Computed values

Formula, Space group, Case, Functional, Remark, Electron affinity [eV]
MgGeO3, -, "(110) film, about 8 Å thick, with S for the outermost O", HSE06, -, 4.82
Al2O6SrTi(001) surface, "C2/c, No. 15", 8.3 Å thick film, PBEsol, -, 3.40
MgCuP, F-43m, "(110) surface, 6.1 Å film", HSE06, -, 3.44
Cd5S4Se(11-20) surface, "R-3m, No. 166", 3.8 Å thick film, PBEsol, -, 4.35
Br2H2O2PbSr(010) surface, "Cm, No. 8", 4.0 Å thick film, sX-LDA, -, 2.52
Ga2N5Sc3(010) surface, "Immm, No. 71", 8.9 Å thick film, HSE06, -, 2.58
CaO3, -, "(010) film, film thickness ~9 Å", v2-sregTM, -, 2.31
NiPbTh(110) surface, "F-43m, No. 216", 9.3 Å thick film, PBEsol, -, 3.40
CaO3Zr(010) surface, "Cmcm, No. 63", 5.2 Å thick film, PBEsol, -, 1.38
PbSnTe2, Amm2, "sheet, 1 layer", rev-vdW-DF2, doubtful, 3.41
LaO6ScY2(010) surface, "Cm, No. 8", 7.4 Å thick film, vdW-DF-C09, -, 1.04
LiYI4, P2/m, "sheet, 2 layers", mTASK, -, 2.90
Bi2I2STe, "Pm, No. 6", "sheet, 3-layer-thick film", rVV10, doubtful, 5.62
Cl3K2Rb(010) surface, "Immm, No. 71", 12.7 Å thick film, PBEsol, -, 1.22
Cd4HgS4Se(010) surface, "Cm, No. 8", 6.2 Å thick film, r2SCAN+rVV10, -, 4.13
Hg2S3Zn(010) surface, "Cmc2_1, No. 36", 10.5 Å thick film, optB88-vdW, -, 4.99
Al2KNbO6(001) surface, "C2/c, No. 15", 8.5 Å thick film, HSE06, -, 2.79
AuRbTe(11-20) surface, "P6_3/mmc, No. 194", 4.7 Å thick film, r2SCAN, -, 1.92
InGa2PSb2, Cm, "(010) surface, 8.5 Å film", SCAN+rVV10, -, 3.90
CdMgSSe(110) surface, "P4/mmm, No. 123", 10.9 Å thick film, HSE06, -, 4.46
Sr2Zn3O5, -, "(010) film, about 8 Å thick (on the ordered crystal's own axes), with Cd for the outermost Zn", PBEsol, -, 3.17
AlO3Sn(11-20) surface, "P-31m, No. 162", 5.0 Å thick film, r2SCAN, -, 3.95
Hg3Se2Te2Zn(11-20) surface, "R3m, No. 160", 4.4 Å thick film, HSE06, -, 3.58
N2SrTi, -, "(100) film, film thickness ~10 Å", PBEsol, -, 2.23
CsNaTe, P4/nmm, "(100) surface, 10.5 Å film", HISS, -, 1.48
BiCl6Li2Rb(11-20) surface, "R-3, No. 148", 9.9 Å thick film, LDA, -, 3.90
InAlP2, I-42d, "(110) surface, 6.0 Å film", N12, -, 4.77
MgS3Sr2(10-10) surface, "P-3m1, No. 164", 10.5 Å thick film, r2SCAN, -, 2.63
NiPdTe(010) surface, "Pnma, No. 62", 3.7 Å thick film, r2SCAN+rVV10, -, 4.55
BeHg5Te6(010) surface, "Cm, No. 8", 13.5 Å thick film, LDA, -, 4.57
In8S2Se3Te3, -, sheet, r2SCAN, doubtful, 4.17
Pt3Se7TeTi, "Cm, No. 8", "sheet, 2-layer-thick film", r2SCAN+D3(BJ), doubtful, 5.35